Task: estimate the TASK on r²SCAN geometries result for Zn-doped GaAlAs2 (P-4m2, 3.12% of Ga sites substituted, 3.4×10²⁰ cm⁻³) (ordered alloy, periodic array of neutral dopants, at the undoped r2SCAN lattice, no spin-orbit coupling) (remark: not checked against measurements).
Answer: undoped-host Γ-valley offset EΓ − Ec 0.161 eV, change with doping in the energy of the zone-centre valley relative to the conduction band edge -0.003 eV, EC at 0.94 of ΓM minus E_CBM (undoped host) 0.354 eV and change on doping of the conduction-band valley energy at 0.94 from Γ to M relative to EC -0.009 eV

Q: What does TASK on r²SCAN geometries give for O-doped GaAlAs2 (P-4m2, 1.56% of As sites substituted, 3.4×10²⁰ cm⁻³) (ordered alloy, periodic array of neutral dopants, at the undoped r2SCAN lattice, site symmetry mm2, no spin-orbit coupling) (remark: not checked against measurements; another form is close in energy, and other methods may prefer it)?
A: The undoped-host Γ-valley offset EΓ − Ec is 0.161 eV, the change with doping in the energy of the zone-centre valley relative to the conduction band edge is -0.080 eV, the EC at 0.94 of ΓM minus E_CBM (undoped host) is 0.354 eV and the change on doping of the conduction-band valley energy at 0.94 from Γ to M relative to EC is 0.021 eV.